Q: What does PBEsol on HSE06 geometries give for the carbon-zirconium pair (CO–ZrHf) in ferroelectric orthorhombic HfO2 (charge -1, spin 1/2, on the O site with 4 Hf at a mean 2.18 Å, about C1 symmetry, nucleus: Hf with 6 O at 2.08 to 2.31 Å and 1 C at 2.22 Å, 2.22 Å from the atom with the most spin) (remark: this charge is never the stable one; the electron may be partly the host's own; the isotropic part lacks core polarization)?
A: The isotropic ¹⁷⁷Hf hyperfine coupling a is 62.0 MHz and the axial ¹⁷⁷Hf hyperfine coupling b (A∥ = a + 2b) is 10.9 MHz.